Simulation summary

HSE predicts that Te replacing O in beta-Ga2O3 in No. 12 (oxygen site having 3 gallium neighbours, mean distance 1.91 Å, excess of spin-up over spin-down worth 1 μB at charge +5 and 0 μB at charge +4) (remark: it has rearranged away from the named sites; one charge is never the lowest (negative U); the same atoms are lower as another defect; an unsure charge correction; such energies were too low in their lab check) has an E_em^vert (e⁻ capture, initial q = +5) of 1.83 eV.
PBEsol (partly with r2SCAN force constants) + T-matrix and Boltzmann transport gives Ca on In's site in ZnInGaO4 in R3m (ordered model, charge -1, no free-carrier scattering, averaged over directions) (remark: the same calculation in r2SCAN missed its lab check on dopants that give free carriers; the defect's scattering is probably a little low; the real, disordered material conducts heat much less well) a defect concentration giving Δκ_L/κ_L,0 = −10% at 300 K of 1.5e+20 cm⁻³.
r2SCAN+rVV10 with PBEsol's Born charges and ε∞ predicts that rutile TiO2 with 2 Al for Ti and 1 O vacancy in 16 formula units (lowest arrangement found, (110) film at +2% biaxial strain, space group Cm, the ideal rutile cell's axes a ≤ b, single domain at 0 K and fixed strain) (remark: this method missed its lab check; the rutile cell can't hold a distortion that may lower it; for one orientation of the dopants; the cell is polar, so this may be a frozen ferroelectric's response; r2SCAN+rVV10 missed a lab check of how strain shifts anatase's soft mode; undoped rutile TiO2 comes out much too soft) has a polarisation response to a 1 MV/cm field normal to the film, in the more polarisable sense of 4.50 μC/cm² and an energy density ∫E dP on charging to 1 MV/cm in the softer of the two out-of-plane directions of 2.24 J/cm³.
GGA-PBEsol gives HfO2 in the polar orthorhombic Pca2_1 structure doped with Si at 3.12% of cation sites and containing uncompensated O vacancies at 3.12% of O sites (0 GPa, Hf31SiO62 quasirandom supercell, single configuration, single domain, 1-axis on the long axis, 3-axis on the polarization vector as defined from cubic fluorite) (remark: not checked against measurements) an elastic tensor component C44 of 89 GPa, an elastic tensor component C55 of 86 GPa and an elastic tensor component C66 of 123 GPa.
r2SCAN on HSE06 geometries gives interstitial N in alpha-Al2O3 in R-3c (charge 0, spin 1/2, about C1 symmetry, nucleus: O with 4 Al at 1.83 to 2.08 Å, 2.35 Å from the atom with the most spin) (remark: in a test radical the isotropic part was over 25% off the all-electron value) a ¹⁷O A_iso of -17.5 MHz and an anisotropic ¹⁷O hyperfine coupling constant b (A∥ = a + 2b) of -6.02 MHz.
PBEsol on rescaled r2SCAN geometries gives a freestanding 0.72-nm-thick (110)-oriented thin film of Al3Sc in No. 221 (5 atomic layers, Al-terminated on both sides, ordered N adlayer of 4.2 atoms/nm² on the top surface, T = 300 K, transport along [1-10]) (remark: not checked against measurements) a Sharvin conductance per width G_Sh/W at a Fermi-level offset of -0.2 eV of 3.26 G₀/nm, a Sharvin conductance per width G_Sh/W at a Fermi-level offset of -0.1 eV of 3.66 G₀/nm, a Sharvin conductance per width G_Sh/W at a Fermi-level offset of +0.1 eV of 3.35 G₀/nm and a Sharvin conductance per width G_Sh/W at a Fermi-level offset of +0.2 eV of 3.24 G₀/nm.
r²SCAN gives a Zn atom (with a share of the trapped electrons; neighbours O at 1.96, 2.02 and 2.04 Å; nearest metal In at 2.63 Å; 2.3 Å from the defect) at interstitial H (charge -1; as a hydroxyl; nearest metals Zn at 2.3 Å, Zn at 2.3 Å, Zn at 2.5 Å, In at 2.7 Å and In at 3.1 Å) in amorphous phase of In-Ga-Zn-O with 4:2:3 cation stoichiometry (remark: such values missed their lab check; a learned potential made the glass; it may ionize in a larger cell; metals trap two of the electrons, and in HSE06 such forms are almost never as stable as charge +1) a zinc-67 quadrupolar coupling C_Q of 9.2 MHz and a η (EFG) of 0.66.
one-shot HSE06 on r2SCAN+rVV10 orbitals and geometries predicts that an unsupported AlN(100) film (NaCl structure, Fm-3m, 5 cation layers) (pristine surface) (remark: not checked against measurements) has a surface energy per unit area (mean of both faces) of 1.49 J m⁻², an energy referenced to the bulk hexagonal wurtzite (P63mc) crystal of 616.2 meV per cation and an energy of the crystal that it was cut from relative to the bulk wurtzite (P63mc) phase of 314.4 meV per cation.
ωB97X-D3(BJ) gives the transition state of the gas-phase oxygen transfer OsO4 + CO → OsO3 + CO2 (singlet path) (remark: spin-contaminated) an abs(ν_imag) of 945 cm⁻¹, a r_Os–C (extra reactant–reactant bond) of 3.02 Å, a Mayer bond index of the additional Os–C bond joining the two reactants of 0.16, a q_Hirshfeld (first reactant fragment) of -0.06 e and a magnitude of the net spin population on the first reactant's atoms of 0.45.
r2SCAN+rVV10 predicts that single Zn atom on freestanding monolayer h-BN with a tetravacancy (one N and its three nearest neighbours missing) (remark: not checked against measurements; the atom falls into the opening, which then holds it; leaving the opening costs more) has an activation energy for penetration of the sheet from the site where it lands of 0.00 eV.
PBEsol ΔSCF on r2SCAN+rVV10 geometries gives a surface Zn atom (bonded to 3 O, and to N of the adsorbate; 0.1 Å above the adsorbate-free surface's top heavy atom; one of 2 alike) beside the adsorbed product of the step Hf(NEtMe)4 → Hf(NEtMe)3* + NEtMe* on clean wurtzite ZnO(10-10) (surface concentration Γ = 0.75 nm⁻²) (remark: its lab check passed, but had no case like this; the product may have lower forms) an E_B(Zn 2p3/2) − E_B(substrate Zn 2p3/2) of -0.04 eV.
rev-vdW-DF2//r2SCAN+rVV10 gives the reaction O-H* + Ru(tmm)(CO)3 → O-Ru(CO)3(tmm·H)* (Ru(tmm)(CO)3 = tricarbonyl(trimethylenemethane)ruthenium) at a full inhibitor layer of butanethiol (bound by BuSH + OH* → C4H9S* + H2O; 3.8 per nm²), less one molecule per cell, on disordered RuO2 layer on Ru(0001), with 3.8 OH per nm² (a model of ruthenium's native oxide) (1.57 nm² cell) (remark: not checked against measurements; its electronic state is in doubt; one patch of a glass that a learned potential made; the reference layer relaxed to a lower form) an energy change of reaction from isolated reactants to adsorbed products of 1.04 eV.
transition-state theory on HSE06-D3(BJ)//r2SCAN+rVV10 gives the etch step (*O)3Si(OH) + HI(g) → (*O)3SiI + H2O(g) (HI replacing OH) on OH-covered amorphous SiO2 (4.1 nm⁻²) (one Si at the site coordinated before the step to O at 1.59, 1.61, 1.64 and 1.65 Å, 1.45 nm² simulation cell) (remark: r2SCAN+rVV10 missed its lab check on barriers; a lower path may exist; one patch of a glass that a learned potential made; one site of one small amorphous model; the surface is metastable, as it has a lower form) a log10(rate/s⁻¹) per free site, from the gas at 1 Torr and 25 °C of -19.3, a log10(rate/s⁻¹) per free site, from the gas at 1 Torr and 250 °C of -9.9, a log10(rate/s⁻¹) per free site, from the gas at 1 Torr and 600 °C of -4.8, a log10 of the rate coefficient in s⁻¹ for crossing the activation barrier from the adsorbed state, 25 °C of -15.6, a log10 of the rate coefficient in s⁻¹ for crossing the activation barrier from the adsorbed state, 250 °C of -3.4 and a log10 of the rate coefficient in s⁻¹ for crossing the activation barrier from the adsorbed state, 600 °C of 3.2.
r2SCAN+rVV10 gives one He atom in a-HfAl2O5 (diffusion bottleneck of a single cell, in an Al2Hf3O5 ring, centered 1.63 Å from the closest atom of the guest-free glass, closest contact d(He–O) = 1.99 Å) (remark: not checked against measurements; a learned potential made the glass) a permeation activation energy E_P (maximum along the most favorable pathway through the glass, measured from the free gas) of 1.61 eV, a diffusion activation energy E_D (maximum along the most favourable pathway through the glass, measured from the most stable site) of 1.32 eV and a zero-point vibrational energy correction to the permeation barrier height of 0.08 eV.
r2SCAN+rVV10 gives an inhibitor layer of dichlorodimethylsilane (bound by SiMe2Cl2 → SiC2H6Cl* + Cl*) on bare TiN(100) (1.78 nm² cell, 0.6 molecules per nm²) (remark: its electronic state is in doubt) a fractional surface coverage by the molecules' van der Waals spheres of 0.24, a diameter of the largest gap in the layer of 10.8 Å and an average elevation of the molecules' outermost atoms above the surface of 4.1 Å.
ωB97X-D3(BJ) predicts that the insertion channel of the gas-phase SiF2 + ZnCl2 reaction leading to Zn(SiClF2)Cl has a Hirshfeld (stockholder) charge of zinc in the product of 0.45 e and a Hirshfeld (stockholder) charge of silicon in the product of 0.34 e.
HSE06 on r2SCAN geometries gives an O atom (bonded to 3 In; 3.49 Å from the defect) at interstitial H (charge +1; as a hydroxyl; nearest metals In at 2.5 Å, In at 2.7 Å, In at 2.8 Å, In at 2.8 Å and In at 2.9 Å) in amorphous In-Zn oxide (In:Zn = 5:1) (remark: such values missed their lab check; a learned potential made the glass) a ¹⁷O quadrupolar coupling constant C_Q of 5.03 MHz.
r2SCAN ΔSCF on r2SCAN+rVV10 geometries gives an N atom (in C3H3N2; bonded to 2 C, and to 2 Mo of the surface) of reacted imidazole (split into C3H3N2 (on Mo) and H (on Mo)) on Mo(110) surface with a 1/2 ML (2×1) oxygen overlayer in threefold sites (surface concentration Γ = 0.89 nm⁻²) (remark: its lab check passed, but had no case like this; other products may be lower) a N 1s core-level binding energy relative to E_F (calibrated against one experimental peak) of 399.03 eV.
r2SCAN+rVV10//rev-vdW-DF2 predicts that CH3NHCH2 adsorption on Ni-terminated δ-Ni2Si(100), axes ordered b < a < c (remark: the same calculation in rev-vdW-DF2 missed its lab check) has an E_form (ref. CH4(g), NH3(g), H2(g)) of 1.25 eV.
LAK with a full core hole on r2SCAN geometries gives an O atom (neighbours Ga at 1.88 Å (which has 4 O), Ga at 1.90 Å (4 O), Ga at 1.99 Å (5 O); 3.3 Å from the defect) at an O vacancy (charge +2; the missing O was bonded to 1 In, 1 Ga and 1 Zn; nearest metals Zn at 2.4 Å, In at 2.5 Å, Ga at 2.8 Å, Zn at 3.1 Å and Zn at 3.3 Å) in amorphous phase of In-Ga-Zn-O with 1:3:2 cation stoichiometry (remark: such values missed their lab check; a learned potential made the glass) an O K-edge absorption onset shift relative to the same atom without the defect of 0.63 eV and a ΔE_centroid (O K-edge XAS, relative to the same atom without the defect) of 0.43 eV.
r2SCAN+rVV10 predicts that β-Si3N4(0001) with 6.0 NH2 and 6.0 NH per nm², after adsorbing 2.7 HCl per nm² (1.50 nm² cell) has a pre-modification mean Bader charge, lifted surface N bonded to 2 added H of -1.57 e and a ⟨q_Bader⟩ after modification, lifted surface N bonded to 2 added H of -1.14 e.
r2SCAN+rVV10 predicts that a parallel bilayer of PtS2 on HfS2 with its upper layer shifted 5/12 of the cell's long diagonal from AbC CaB stacking (sites lettered from the bottom, anions in capitals, strained to a common lattice, AbC AbC is at 1/3) (remark: not checked against measurements) has a relative energy with respect to AbC AbC stacking of 13.63 meV per unit cell, an interlayer spacing d (between the facing atomic planes) of 3.032 Å and an electrostatic potential of the top vacuum region relative to the bottom one of -62.1 mV.
r2SCAN ΔSCF on r2SCAN+rVV10 geometries gives a C atom (bonded to 3 H and Si; C-Si 1.86 Å; one of 2 alike) of intact adsorbed SiMe3(NEt2) on Ru(0001) with a quarter monolayer of atomic oxygen adsorbed at hcp hollows in a (2×2) arrangement (surface concentration Γ = 0.99 nm⁻²) (remark: not checked against measurements; the hole is probably overscreened in this small cell) a core-level C 1s binding-energy shift (relative to C bonded to 3 H and Si in gaseous SiMe3(NEt2), after adding the adsorbate-free surface's work function) of -0.12 eV and a final-state (screening) part of the C 1s shift (relative to C bonded to 3 H and Si in gaseous SiMe3(NEt2), after adding the adsorbate-free surface's work function) of -1.32 eV.
r²SCAN gives S at the Rh(111)/TaN(0001) coincidence interface with N-terminated WC-type TaN (1 solute per 1.00 nm², 16:13 surface unit cell match, twist angle 13.9°, TaN strain 1.5% and 1.5%) (remark: not checked against measurements; an idealized interface, with no sites tried inside the TaN; the fracture surfaces are metastable; the host has moments that may be an artifact) a free-surface segregation energy of a substitutional solute in bulk rhodium, segregated to the TaN fracture surface (negative if bound) of -2.37 eV.